Formula; Space group; Functional; Result
CaRu2B6; Immm, orthorhombic; r²SCAN; "average Bader volume of Ca 11.8 Å3; average Bader volume of Ru 13.7 Å3; average Bader volume of B 8.3 Å3"
Ba4AuGa; P4/mmm, tetragonal; r²SCAN+rVV10; "average Bader volume of Ba 41.1 Å3; average Bader volume of Au 43.6 Å3; average Bader volume of Ga 44.2 Å3"